Calculated properties

## Sr₆Ag₃Al₂Sn intermetallic (C2, monoclinic)
optB88-vdW results
remark: doubtful: it includes the strain energy of another functional's geometry
formation energy referenced to the Amm2 phases of Sr₂AgAl and Sr₂AgSn: 0.884 meV per atom